Task: estimate the MACE-MPA-0 (machine-learned potential) result for Y substituting for Hf (site 2 of 2) in Hf3ZrO8 [Pmm2] (1 in 6).
Answer: ΔE_sub 2.11 eV

Task: estimate the r²SCAN result for Mn replacing Cr in WCrSi4 [C2/m, monoclinic] (site fraction 1/6) (remark: doubtful: it includes the strain energy of another functional's geometry).
Answer: ΔE_sub 0.39 eV

Task: estimate the GGA-PBE result for Ta replacing vanadium in VFeCoGe [F-43m, cubic] (site fraction 1/8).
Answer: ΔE_sub 0.17 eV

Q: What does RPBE give for Te substituting for Sb in InGaAl2SbAs3 [Pm] (1 in 4) (remark: doubtful: it includes the strain energy of another functional's geometry)?
A: The ΔE_sub is -0.11 eV.

Task: estimate the LDA result for In replacing Cd in cadmium thioaluminate (CdAl2S4) [I41/amd, tetragonal] (site fraction 1/4) (remark: doubtful).
Answer: ΔE_sub 1.23 eV

Task: estimate the AM05 result for C substituting for P in Na2CuP [Cmcm] (1 in 8) (remark: doubtful: it includes the strain energy of another functional's geometry).
Answer: ΔE_sub 4.32 eV

Q: What does SevenNet-l3i5 (machine-learned potential) give for Si replacing Ga (site 1 of 4) in InGa2N3 [P3m1, trigonal] (site fraction 1/12)?
A: The ΔE_sub is -0.72 eV.

Task: estimate the PET-OMAD-S (machine-learned potential) result for In replacing Al (next to 8 Al and 4 Ta) in Ta3Al5 [P4/mmm, tetragonal] (site fraction 1/20).
Answer: ΔE_sub 0.87 eV

Q: What does SevenNet-l3i5 (machine-learned potential) give for Sb replacing Si (site 4 of 4) in MoSi4C5 [P3m1, trigonal] (site fraction 1/16)?
A: The ΔE_sub is 2.95 eV.

Q: What does PBE+D3(BJ) give for Sn substituting for Sb (site 3 of 5) in BiSb5Te6 [P3m1] (1 in 15) (remark: doubtful)?
A: The ΔE_sub is -0.19 eV.

Task: estimate the PBE+D3 result for Sn replacing In in ordered In0.25Ga0.75Se0.75S0.25 [P3m1, trigonal] ((0001) biaxial strain ε∥ = +2% (ordered-cell indexing), 1 of 4 sublattice sites) (remark: doubtful: it includes the strain energy of another functional's geometry).
Answer: ΔE_sub 1.19 eV

Task: estimate the PET-OMat-S (machine-learned potential) result for Zr substituting for Ti (next to 4 Mo, 6 Si and 2 Ti) in Ti2WMoSi4 [Pmm2] (1 in 8).
Answer: ΔE_sub 0.43 eV

Q: What does PET-OMat-S (machine-learned potential) give for Bi substituting for Ta (6-fold site) in Ta3CN2 [Cm] (1 in 18)?
A: The ΔE_sub is 7.41 eV.

Task: estimate the GGA-PBEsol result for Sb replacing Ge in ordered Ge0.5Si0.5C [P-4m2, tetragonal] (site fraction 1/8) (remark: doubtful: it includes the strain energy of another functional's geometry).
Answer: ΔE_sub 2.82 eV

Task: estimate the r²SCAN result for Br replacing P in Nb2CP MAX phase (site fraction 1/8).
Answer: ΔE_sub 2.14 eV

Task: estimate the LDA result for Al replacing Si in Ge2SiC [R3m, rhombohedral] (site fraction 1/7).
Answer: ΔE_sub 0.42 eV

Q: What does r²SCAN give for Ge replacing B in chalcopyrite CuBS2 (site fraction 1/8)?
A: The ΔE_sub is 2.06 eV.

Task: estimate the MACE-MPA-0 (machine-learned potential) result for Te replacing P (next to 1 Al and 3 In) in In2AlP2Sb [P3m1, trigonal] (site fraction 1/8).
Answer: ΔE_sub 0.35 eV

Task: estimate the GGA-PBEsol result for Si replacing Al (site 2 of 4) in GaAl2N3 [Cm, monoclinic] (site fraction 1/8) (remark: doubtful: it includes the strain energy of another functional's geometry).
Answer: ΔE_sub 2.63 eV

Task: estimate the SevenNet-0 (machine-learned potential) result for S replacing O (site 1 of 4) in CdSn5O6 [Pmm2, orthorhombic] (site fraction 1/12) (remark: doubtful: it includes the strain energy of another functional's geometry).
Answer: ΔE_sub 1.94 eV

Q: What does r2SCAN+D3(BJ) give for As replacing O (site 3 of 3) in ordered Sn0.75Ge0.25O2 [Immm, orthorhombic] (site fraction 1/16) (remark: doubtful: it includes the strain energy of another functional's geometry)?
A: The ΔE_sub is 7.44 eV.

Task: estimate the LDA result for Hg replacing In in ordered In0.25Ga0.25Al0.5P [Pm, monoclinic] (site fraction 1/4) (remark: doubtful: it includes the strain energy of another functional's geometry).
Answer: ΔE_sub 1.37 eV

Task: estimate the r2SCAN+D4 result for C replacing N in c-boron nitride (site fraction 1/27) (remark: doubtful: it includes the strain energy of another functional's geometry).
Answer: ΔE_sub 4.82 eV

Task: estimate the AM05 result for Ga replacing Ge in Li2PbGeS4 [I-42m, tetragonal] (site fraction 1/4).
Answer: ΔE_sub 0.49 eV